DFT results

[HISS] CrCo2Ni9 [P4/mmm]: calculated VBM–CBM gap = 0.0 eV
[r²SCAN] TaGe2 [I4/mmm]: calculated VBM–CBM gap = 0.0 eV; vs expt.: TaGe2 (phase not stated): band gap 0 eV (metallic, no gap)
[HSE] NpGa2 [Fd-3m]: calculated VBM–CBM gap = 0.0 eV
[GFN1-xTB (tight binding)] Ge10SiC [Cm], pressurized to 4 GPa: calculated VBM–CBM gap = 0.0 eV